First-principles data

At the r2SCAN level, Sc3InN4 [P4/mmm, No. 123] shows a lowest q = 0 optical phonon frequency ν_opt (minus sign if imaginary) of 126.5 cm^-1.
According to SevenNet-0 (machine-learned potential), LuSc3Ga2Al2O12 [R3, No. 146] (uniaxial strain ∥ [0001]: +1.2%) has a lowest q = 0 optical phonon frequency ν_opt (minus sign if imaginary) of 113.3 cm^-1.
According to PBEsol, a free-standing 2D crystal of vanadium diselenide (VSe2) (under an in-plane biaxial strain of +2.4%) (remark: not the ground state) has a lowest q = 0 optical phonon frequency ν_opt (minus sign if imaginary) of 142.9 cm^-1.
At the PET-OMat-S (machine-learned potential) level, SnSi5 [P3m1, No. 156] shows a lowest q = 0 optical phonon frequency ν_opt (minus sign if imaginary) of 65.61 cm^-1.